DFT results

## Heusler Co₂MnGa, Mg replacing Mn (MgMn), substituted fraction x = 1/8
PBEsol results
substitution energy E_sub: 0.61 eV

## spinel ZnGa2O4 (space group Fd-3m), Se substituting for Zn, 1 in 4
PBEsol results
substitution energy E_sub: 4.75 eV

## CaLaPd5P2 (space group P4/mmm), Sr substituting for Ca, 1 in 4
PET-OMAD-S (machine-learned potential) results
substitution energy E_sub: 0.66 eV

## Ti₃B₄ (titanium boride) (space group C2/m), Na replacing Ti (NaTi) (7-fold site), substituted fraction x = 1/15
PBEsol results
substitution energy E_sub: 5.13 eV

## InGa₄BP₆ (space group P1), Cd replacing Ga (CdGa) (site 1 of 4), substituted fraction x = 1/8
MACE-MPA-0 (machine-learned potential) results
substitution energy E_sub: 0.80 eV

## La₃CuSiSe₇ (space group P6₃), Bi replacing Se (BiSe) (site 2 of 3), substituted fraction x = 1/14
r2SCAN results
substitution energy E_sub: 3.54 eV

## ZrP2S6 (space group P42/m), Pb substituting for P, 1 in 8
PBEsol results
substitution energy E_sub: 2.58 eV

## double perovskite lanthanum zinc titanate, Se replacing O (SeO) (site 3 of 3), substituted fraction x = 1/24
r²SCAN+rVV10 results
substitution energy E_sub: 5.29 eV